hydroxylated monoclinic ZrO2(-111), with 4.5 bridging OH per nm², N atom (in C7H11HfN; bonded to 2 C and Hf, and to Zr of the surface) of the adsorbed product of the step O-H* + O-Hf(C5H5)(NMe2)2* → (O)2Hf(C5H5)(NMe2)* + HNMe2 (earlier: HfCp(NMe2)3 binds at O-H and loses NMe2 as HNMe2), coverage 0.75 per nm² by r2SCAN ΔSCF on r2SCAN+rVV10 geometries (remark: not checked against measurements; the product may have lower forms) -> N 1s core-level shift (CLS) vs. N bonded to 2 C and Hf in gas-phase CpHf(NMe2)3, averaged over 3 such atoms -0.03 eV, initial-state component of the N 1s core-level shift (CLS) with respect to N bonded to 2 C and Hf in the free HfCp(NMe2)3 molecule, averaged over the 3 such atoms 1.03 eV, ΔE_FS, final-state part of the N 1s CLS referenced to N bound to 2 C and Hf in gaseous CpHf(NMe2)3, mean of 3 such atoms -1.06 eV
In-Ga-Zn oxide (amorphous, 3:1:1 metal atomic ratio), O atom (neighbours In at 2.01 Å (which has 4 O), In at 2.14 Å (5 O), In at 2.24 Å (6 O); 2.52 Å from the defect) at an O vacancy (charge 0; the missing O was bonded to 2 In and 1 Ga; nearest metals In at 1.6 Å, Ga at 1.7 Å, In at 2.2 Å, In at 3.1 Å and Zn at 3.5 Å) by LAK ΔSCF on r2SCAN geometries (remark: not checked against measurements; a learned potential made the glass) -> core-electron binding energy shift ΔCEBE of O 1s from the O mean in the defect-free film 0.03 eV
the gas-phase dissociation TiPh(OMe)3 → TiPh(OMe)2 + OCH3 by ωB97M-V//ωB97X-D3(BJ) (remark: not checked against measurements) -> bond strength (BDE, 0 K) 4.12 eV
m-phase ZrO2 (P21/c) containing strontium at 3.12% and tungsten at 3.12% of all cations, 0 GPa, Zr30SrWO64 quasirandom supercell, single configuration by r2SCAN meta-GGA (remark: not checked against measurements) -> relative energy with respect to the ferroelectric Pca2_1 phase -39.6 meV per formula unit
intermediate in the aqueous cleavage of the Si-O bond of Si(OH)3-OGe(OH)3 (a cluster model of SiGe's oxide) by OH⁻ with N(CH3)4⁺, 3 further explicit waters, etchant at 1 mol/L, its parts already together, associative path; at this point: adduct by ωB97M-V/SMD//B3LYP-D4 -> Wiberg index of the scissile Si–O bond to the leaving group 0.51, charge of the central Si in Knizia's intrinsic atomic orbital scheme 1.85 e, leaving O atom charge (IAO) -0.96 e
wurtzite beryllium oxide [No. 186], vacant oxygen site, spin magnetic moments of 0 and 1 μB in charge states +2 and +1, respectively by HSE06 hybrid DFT -> E(2+/1+) - E_VBM 4.03 eV, E_CBM - E(2+/1+) 5.53 eV
bare Ru(0001), band of the C-H stretch of CH3 bonded to Ru and Si (the higher in wavenumber of 2 such; 2 modes per cell) at the reacting site after the step SiHMe3 → SiMe3* + H*, 1.0 nm² cell by DFT (PBEsol) (remark: the product may have lower forms) -> mean bond distance of the stretching bonds 1.103 Å
hafnium nitride [No. 225], carbon interstitial defect, energetically most favorable site, C supplied by CH4 precursor, H2 given off by r2SCAN+rVV10 on rescaled r2SCAN geometries (remark: not checked against measurements) -> solution energy without ZPE correction 5.32 eV, energy of solution corrected for zero-point vibrations using r2SCAN frequencies 4.78 eV
aqueous conversion of [Ba(NH3)(H2O)8]²⁺ (capped square antiprismatic, singlet) to [Ba(NH3)(H2O)7]²⁺ (dodecahedral, singlet), atom balance closed with H2O(liq) by ωB97M-V/SMD//B3LYP-D4 with no outer waters (remark: not checked against measurements) -> ΔG° at 25 °C -5.4 kJ mol⁻¹
tetragonal strontium titanate, substitutional osmium on the titanium site, charge 0, spin 1, about C1 symmetry, nucleus: Os with 6 O at 1.93 to 2.00 Å, part of the defect and with the most spin by DD-PBE0 on HSE06 geometries (remark: some of the distortion may be the host's own) -> integrated spin magnetization in the atom's Voronoi volume 1.331 electrons
platinum dialuminide [No. 225], added Cl atom, having replaced one Pt by kick-out, that Pt pushed off its site by r2SCAN meta-GGA (remark: not checked against measurements) -> formation energy relative to the most stable Cl site in the extreme Pt-rich limit, where a native defect has zero formation energy 0.00 eV, formation energy relative to the most stable Cl site in the extreme Al-rich limit, where a native defect has zero formation energy 1.36 eV, defect formation energy relative to the lowest-energy Cl site, with chemical potentials halfway between their extremes 0.62 eV
gaseous TaBr4, name: tantalum tetrabromide by G0W0@ωB97X-D3(BJ)//ωB97X-D3(BJ) (remark: not checked against measurements) -> binding energy of occupied level 7, counted from the highest, with levels of like energy grouped 12.6 eV, binding energy of occupied level 8, counted from the highest, with levels of like energy grouped 12.9 eV, binding energy of occupied level 9, counted from the highest, with levels of like energy grouped 13.7 eV, binding energy of occupied level 10, counted from the highest, with levels of like energy grouped 24.1 eV, binding energy of occupied level 11, counted from the highest, with levels of like energy grouped 24.5 eV
zinc-blende cadmium telluride [No. 216], vacant tellurium site complexed with a hydrogen interstitial defect, lowest-energy configuration for each charge state by HSE06 hybrid DFT (remark: not checked against measurements) -> relaxation volume in charge state -1 with the Fermi level at the valence band maximum -38.4 Å3, defect relaxation volume in charge state -1 at E_F = E_CBM -52.1 Å3, minimum dE_f/dε over defect orientations for biaxial tensile strain in the (001) plane, q = -1, E_F at the VBM 23 meV/%, biaxial strain coefficient of the defect formation energy ((001) plane, tensile positive), highest value over all orientations, charge state -1, Fermi energy at the valence-band edge 154 meV/%, rate of change of the formation energy with uniaxial-stress tensile strain along [110], q = -1, Fermi energy at the valence band edge, lowest value over orientations 11 meV/%, max ∂E_form/∂ε for [110] uniaxial stress, tension positive, maximum taken over orientations, charge state q = -1, ε_F = VBM 79 meV/%
aluminum antimonide [No. 216], Sb vacancy at the Al core of the 30° Shockley partial, Burgers vector 1/6⟨112⟩, line along ⟨110⟩, glide plane (111), core structure: glide set, with its core atoms paired along the line, one defect per 17.5 Å of line by HSE06 on r2SCAN geometries (remark: the same calculation in r2SCAN missed its lab check in Si; includes the potential of a charged line, which depends on the cell) -> segregation energy to the dislocation with E_F at VBM + 0.28 eV, sign chosen so that positive means attraction 1.03 eV, segregation energy to the dislocation with E_F at VBM + 1.35 eV, sign chosen so that positive means attraction 0.66 eV
second transition state in the aqueous oxidation of the Si-Ge bond of SiH(GeH3)2-GeH3 (a cluster model of SiGe) by H2O2 with NH3, 3 further explicit waters, etchant at 1 mol/L, its parts already together, multistep oxidation; at this point: Ge-O forms, Si-Ge breaks and O-O breaks by B3LYP-D4/C-PCM -> d(Si–Ge) for the bond to the leaving group 2.530 Å, unsigned wavenumber of the imaginary mode 452 1/cm
vapor-phase abstraction reaction of AlH(CH3)2 with oxygen atoms producing AlH(CH2)(CH3) and OH by PBE0-D3(BJ)//ωB97X-D3(BJ) (remark: the same calculation in ωB97M-V missed its lab check on activation energies; the saddle lies below the separated products) -> ΔH‡(298 K) relative to separated reactants on the triplet surface -118.3 kJ mol⁻¹